formula	space group	system	method	remark	result
low-cristobalite SiO2(101) (single-silanol coverage: 4.9 nm⁻²)	-	band of the torsion of OH bonded to Hf (one mode per cell) at the reacting site before the step Hf-O-H* + Ti(OMe)4 → Hf-O-Ti(OMe)3* + MeOH (earlier: HfCl4 binds at O-H and loses Cl as HCl, then H2O replaces the grafted group's Cl with OH, releasing HCl (three times)), 1.6 nm² surface cell	DFT (PBEsol)	such values missed their lab check in r2SCAN+rVV10; less sure, as it couples to atoms that were held	vibrational frequency in the harmonic approximation 419 cm-1
otherwise H-covered Si(110)	-	band of the scissor of BH2 bonded to two Ge (one mode per cell) at the reacting site after the step B2H6(g) → BH3* + BH3(g) (at two bonded surface atoms (bare Ge and bare Ge)), 1.3 nm² cell	rev-vdW-DF2	the product may have lower forms	vibrational frequency in the harmonic approximation 1037 cm-1
clean Ru(0001)	-	band of the skeletal bend at N bonded to two C and Ru (mixed with the skeletal bend at Ru bonded to N and 9 Ru; one mode per cell) at the reacting site after the step SiH3(NiPr2) → SiH3* + NiPr2*, 1.0 nm² surface cell	r2SCAN+rVV10	such values missed their lab check in r2SCAN+rVV10; the product may have lower forms	vibrational frequency in the harmonic approximation 541 cm-1; harmonic freq. (deuterated, H → D) 501 cm-1
(0001) surface of β-Si3N4 bearing 6.0 OH and 6.0 NH per square nanometer	-	band of the Si-O stretch of OH bonded to Si (3 modes per cell) at the reacting site after the step O-H* + Hf(NMe2)4 → O-Hf(NMe2)3* + HNMe2, 1.5 nm² surface cell	r2SCAN+rVV10	such values missed their lab check in r2SCAN+rVV10; the product may have lower forms	harmonic vibrational frequency (intensity-weighted average) 911 cm-1; harmonic freq. (deuterated, H → D) 909 cm-1
bare monoclinic HfO2 (-111) slab	-	band of the Hf-Cl stretch of Cl bonded to Hf (one mode per cell) at the reacting site after the step HfCl3* → HfCl2* + Cl* (earlier: HfCl4 dissociates at its bond to Cl), 1.3 nm² surface cell	r2SCAN+rVV10	such values missed their lab check in r2SCAN+rVV10; the product may have lower forms; less sure, as it couples to atoms that were held	vibrational frequency in the harmonic approximation 390 cm-1
C (carbon)	Fd-3m, #227	C–C defect pair (C_i–C_i), charge -1, C1 symmetry, local vibrational mode: the 2nd highest of 9 found about its light atoms	HSE06 at r2SCAN's lattice	-	vibrational frequency in the harmonic approximation 1847 cm-1
MgO (magnesia)	-	B–vacancy defect pair (B_Mg–V_O), charge 0, Cs symmetry, local vibrational mode: the highest of 2	HSE06 at r2SCAN's lattice	its lab check passed, but had no case like this	vibrational frequency in the harmonic approximation 813 cm-1
AlN(10-10) with OH and H coadsorbed one per site on all first-layer Al and N atoms respectively	-	band of the symmetric N-C stretch of CH3 bonded to N (mixed with the rock of CH3 bonded to N; 3 modes per cell) at the reacting site after the step O-H* + Hf(NMe2)4 → O-Hf(NMe2)3* + HNMe2, 0.9 nm² surface cell	r2SCAN+rVV10	noisy force constants; the product may have lower forms	harmonic vibrational frequency (intensity-weighted average) 969 cm-1; harmonic freq. (deuterated, H → D) 832 cm-1
A-type lanthanum(III) oxide	-	Si–vacancy defect pair (Si_La–V_O), charge +1, at a 4-fold site of O, C1 but nearly Cs symmetry, local vibrational mode: the highest of 3	PBEsol at r2SCAN's lattice	its lab check passed, but had no case like this	vibrational frequency in the harmonic approximation 660 cm-1
amorphous InGaZnO4 with 6.9 OH per nm²	-	band of the In-O stretch of OH bonded to Hf and In (one mode per cell) at the reacting site after the step O-HfCl3* + H2O → O-HfCl2(OH)* + HCl (earlier: HfCl4 binds at O-H and loses Cl as HCl), 1.2 nm² cell	r2SCAN+rVV10	such values missed their lab check in r2SCAN+rVV10; one small patch, and a learned potential made the glass; other bonds also changed, which the equation doesn't show; the product may have lower forms	vibrational frequency in the harmonic approximation 498 cm-1; harmonic freq. (deuterated, H → D) 472 cm-1
molybdenite (molybdenum(IV) sulfide)	P6_3/mmc, #194	F–O defect pair (F_S–O_S), 2H polytype, at the measured lattice, charge +1, C3v symmetry, local vibrational mode: the 2nd highest of 3, 2-fold degenerate	DFT (PBEsol)	-	vibrational frequency in the harmonic approximation 508 cm-1
clean Mo(110)	-	band of the N-H stretch of NH bonded to two Mo and N (one mode per cell) at the reacting site after the step N2H4 → NHNH2* + H* (N2H4 dissociates at a bond to H), 1.1 nm² surface cell	r2SCAN+rVV10	such values missed their lab check in r2SCAN+rVV10; the product may have lower forms	vibrational frequency in the harmonic approximation 3404 cm-1; anharmonic wavenumber ν̃_anh (Morse approximation) 3230 cm-1; harmonic freq. (deuterated, H → D) 2490 cm-1
Ge (germanium)	-	Si–F defect pair (Si_Ge–F_i), at the measured lattice, charge -1, C3v symmetry, local vibrational mode: the highest of 2, mainly a stretch of Si-F	DFT (PBEsol)	the cell may be too small; may depend on the cell's size and k-points	vibrational frequency in the harmonic approximation 430 cm-1
GaP (gallium(III) phosphide)	-	P antisite on the Ga site, charge 0, C3v symmetry, local vibrational mode: the 3rd highest of 3, mostly of atoms other than the defect's P, in a phonon gap	PBEsol at r2SCAN's lattice	its lab check passed, but had no case like this	harmonic vibrational frequency (64-site supercell, single k-point) 293 cm-1
GaN (gallium(III) nitride)	-	Be–F defect pair (Be_Ga–F_N), charge -1, C1 but nearly Cs symmetry, local vibrational mode: the 2nd highest of 4, in a phonon gap	PBEsol at r2SCAN's lattice	its lab check passed, but had no case like this	vibrational frequency in the harmonic approximation 462 cm-1
H-passivated Si0.5Ge0.5(100)-2×1 surface with one H atom per dimer atom	-	band of the antisymmetric C-H stretch of CH3 bonded to N (mixed with the antisymmetric C-H stretch of CH3 bonded to C; the higher in wavenumber of 2 such; one mode per cell) at the reacting site after the step Si-H* + Hf(NEtMe)4 → Si-Hf(NEtMe)3* + HNEtMe, 1.2 nm² surface cell	rev-vdW-DF2	one random arrangement of the alloy; the product may have lower forms	vibrational frequency in the harmonic approximation 3007 cm-1